Computed values

In in I4/mmm, (110) surface, 9.7 Å film / PBE / D(E) averaged from about 0.2 eV below to about 0.2 eV above E_F 0.510 states/eV per atom
PtPdGeSi in No. 31, (1 0 0) slab, 3.6 Å thin film / PBE / D(E) averaged from about 0.2 eV below to about 0.2 eV above E_F 0.579 states/eV per atom
KHg2 in No. 74, (1 1 0) slab, 6.7 Å thin film / revPBE (remark: doubtful) / D(E) averaged from about 0.2 eV below to about 0.2 eV above E_F 0.289 states/eV per atom
TaWO4 in No. 65, (0 1 0) slab, 14.2 Å thin film / PBE (remark: doubtful) / D(E) averaged from about 0.2 eV below to about 0.2 eV above E_F 0.446 states/eV per atom
CaF2-type cobalt disilicide, (1 1 1) slab, 15.3 Å thin film / PW91 / D(E) averaged from about 0.2 eV below to about 0.2 eV above E_F 0.466 states/eV per atom
MnNbP2 in No. 164 / optB86b-vdW / D(E) averaged from about 0.2 eV below to about 0.2 eV above E_F 0.593 states/eV per atom / avg. Fermi velocity v_F 3.029 10⁵ m/s / spin polarisation near the Fermi level -11.21 % / maximum atom-resolved spin moment 1.992 μ_B
MgHg2 in No. 12, (0 0 1) slab, 6.8 Å thin film / PBE / D(E) averaged from about 0.2 eV below to about 0.2 eV above E_F 0.367 states/eV per atom
rock salt aluminum arsenide in No. 225 / PBEsol / D(E) averaged from about 0.2 eV below to about 0.2 eV above E_F 0.395 states/eV per atom / avg. Fermi velocity v_F 7.581 10⁵ m/s
ordered W0.5Mo0.5 in No. 11 / PBE / D(E) averaged from about 0.2 eV below to about 0.2 eV above E_F 0.540 states/eV per atom / avg. Fermi velocity v_F 7.110 10⁵ m/s
NbS2 in R-3m, sheet, 3 layers / r²SCAN+rVV10 / D(E) averaged from about 0.2 eV below to about 0.2 eV above E_F 0.553 states/eV per atom
1T-titanium diselenide / r²SCAN+rVV10 / D(E) averaged from about 0.2 eV below to about 0.2 eV above E_F 0.243 states/eV per atom / avg. Fermi velocity v_F 3.981 10⁵ m/s
Fe2GaN3 in Imm2, (010) surface, 14.2 Å film / PBE (remark: doubtful) / D(E) averaged from about 0.2 eV below to about 0.2 eV above E_F 0.575 states/eV per atom
Cu2TlSe2 in No. 139 / PBEsol / D(E) averaged from about 0.2 eV below to about 0.2 eV above E_F 0.449 states/eV per atom
Nb2C (diniobium carbide) in No. 164 / PBEsol / D(E) averaged from about 0.2 eV below to about 0.2 eV above E_F 0.470 states/eV per atom / avg. Fermi velocity v_F 2.972 10⁵ m/s
NiAsSe in No. 198, (0 0 1) slab, 5.9 Å thin film / PBE / D(E) averaged from about 0.2 eV below to about 0.2 eV above E_F 0.814 states/eV per atom
MnO2 (manganese dioxide), thin film exposing the (100) face, thickness ≈ 9 Å, Se substituted for the outermost O / r2SCAN / D(E) averaged from about 0.2 eV below to about 0.2 eV above E_F 0.296 states/eV per atom / spin polarisation near the Fermi level 80.40 % / maximum atom-resolved spin moment 2.693 μ_B
PdAu in No. 221, (1 1 0) slab, 6.8 Å thin film / PBE (remark: doubtful) / D(E) averaged from about 0.2 eV below to about 0.2 eV above E_F 0.821 states/eV per atom
TiVSi4 in No. 22, (1 1 0) slab, 6.1 Å thin film / WC / D(E) averaged from about 0.2 eV below to about 0.2 eV above E_F 0.813 states/eV per atom
CuTiGe in No. 63 / PBEsol / D(E) averaged from about 0.2 eV below to about 0.2 eV above E_F 0.675 states/eV per atom
CoNi3B2 in No. 42, (1 1 0) slab, 5.4 Å thin film / PBE / D(E) averaged from about 0.2 eV below to about 0.2 eV above E_F 0.948 states/eV per atom / spin polarisation near the Fermi level -25.36 % / maximum atom-resolved spin moment 1.001 μ_B
Mn3Ir, thin film exposing the (0001) face, roughly 8 angstroms thick / PBEsol / D(E) averaged from about 0.2 eV below to about 0.2 eV above E_F 1.196 states/eV per atom
tetragonal tungsten disilicide in No. 139 / LDA / D(E) averaged from about 0.2 eV below to about 0.2 eV above E_F 0.083 states/eV per atom
rock salt indium arsenide, (0 0 1) slab, 11.5 Å thin film / PBE+D3(BJ) / D(E) averaged from about 0.2 eV below to about 0.2 eV above E_F 0.531 states/eV per atom
Zr4AgCu in No. 12, (1 0 0) slab, 22.7 Å thin film / PBEsol / D(E) averaged from about 0.2 eV below to about 0.2 eV above E_F 0.959 states/eV per atom
ordered FeS0.5Se0.5 in No. 99, 2D sheet, 3L / LDA (remark: doubtful) / D(E) averaged from about 0.2 eV below to about 0.2 eV above E_F 0.633 states/eV per atom
VNiP in No. 216, (1 1 0) slab, 3.8 Å thin film / PBEsol / D(E) averaged from about 0.2 eV below to about 0.2 eV above E_F 1.274 states/eV per atom / spin polarisation near the Fermi level 75.48 %
PdNiAl3 in No. 156 / revPBE / D(E) averaged from about 0.2 eV below to about 0.2 eV above E_F 0.245 states/eV per atom
Re2AlB2 in No. 65 / PBE / D(E) averaged from about 0.2 eV below to about 0.2 eV above E_F 0.302 states/eV per atom
theta-tantalum nitride in No. 187, (11-20) slab, 8.8 Å thin film / PBEsol / D(E) averaged from about 0.2 eV below to about 0.2 eV above E_F 0.505 states/eV per atom
NiAgIn4 in I422, (100) surface, 6.8 Å film / PBEsol / D(E) averaged from about 0.2 eV below to about 0.2 eV above E_F 0.486 states/eV per atom
LaNiSi in No. 109 / LDA / D(E) averaged from about 0.2 eV below to about 0.2 eV above E_F 0.752 states/eV per atom
CoNiGeSi in No. 99, (1 1 0) slab, 4.4 Å thin film / optB88-vdW / D(E) averaged from about 0.2 eV below to about 0.2 eV above E_F 0.783 states/eV per atom